Simulation summary

Task: estimate the transition-state theory on r2SCAN+rVV10 result for tetrakis(dimethylamido)hafnium adsorbed on a full inhibitor layer of methanesulfonic acid (bound by MeSO3H → CH3SO3* + ½ H2; 5.7 per nm²) on bare (0001) face of ruthenium (1.57 nm² cell, gas at 10 Pa) (remark: not checked against measurements; with estimated vibrations).
Answer: log10 of the equilibrium fractional coverage by the intact molecule, ignoring reactions (250 °C) -9.3

Q: What does transition-state theory on optB88-vdW//r2SCAN+rVV10 give for bis(tert-butylimido)bis(dimethylamido)molybdenum adsorbed on a full inhibitor layer of aniline (bound by aniline → C6H6N* + ½ H2; 4.5 per nm²), less one molecule per cell, on clean TiN(100) surface (1.78 nm² cell, gas at 10 Pa) (remark: not checked against measurements; with estimated vibrations)?
A: The log10 of the equilibrium fractional coverage by the intact molecule, ignoring reactions (250 °C) is -6.9.

Q: What does transition-state theory on rev-vdW-DF2//r2SCAN+rVV10 give for dimethylbis(methylcyclopentadienyl)hafnium adsorbed on AlN(0001), with NH2 on three in four of the top Al atoms and NH3 on the rest (1.00 nm² cell, gas at 10 Pa) (remark: not checked against measurements; the polar slab has an unscreened field)?
A: The log10 of the equilibrium fractional coverage by the intact molecule, ignoring reactions (250 °C) is -8.1.

Q: What does transition-state theory on rev-vdW-DF2//r2SCAN+rVV10 give for tetrakis(dimethylamido)hafnium adsorbed on a full inhibitor layer of butylphosphonic acid (bound by BuPO3H2 + OH* → PC4H10O3* + H2O; 5.6 per nm²) on Cu2O(100) model of the Cu native oxide, with 5.6 bridging OH sites per nm² (1.43 nm² cell, gas at 10 Pa) (remark: not checked against measurements; with estimated vibrations)?
A: The log10 of the equilibrium fractional coverage by the intact molecule, ignoring reactions (250 °C) is -11.4.